First-principles data

[rev-vdW-DF2] pristine (-111) facet of monoclinic-phase HfO2, ordered monolayer of the amine C4H11N (R-NH2 → RNH2*, R = butyl), packing density 4.58 molecules/nm², 2 per supercell (remark: this kind of calculation missed its lab check; such changes were mostly too negative): change in work function after coating, taken as the vacuum-level step with band bending neglected = -2.66 eV